Simulation summary

DFT-PBEsol predicts that the (110) surface of NbPt3Al2 (P4/mmm) (8.0 Å film) has a vacuum work function of 4.75 eV.

MS-PBEl predicts that a (11-20) film of AlB2 (about 8 Å thick, with Cd for the outermost Al) has a vacuum work function of 4.17 eV.